Computed values

r2SCAN on HSE06 geometries predicts that palladium substituting for titanium (PdTi) in rutile O2Ti (charge -1, spin 1/2, about D2h symmetry, nucleus: Ti with 6 O at 1.87 to 2.00 Å, 3.58 Å from the atom with the most spin, mean of 4 alike) (remark: hardly checked against measurements for such a metal; in a test radical the isotropic part was over 25% off the all-electron value) has an isotropic ⁴⁷Ti hyperfine coupling a of 1.07 MHz and an axial ⁴⁷Ti hyperfine coupling b (A∥ = a + 2b) of 0.77 MHz.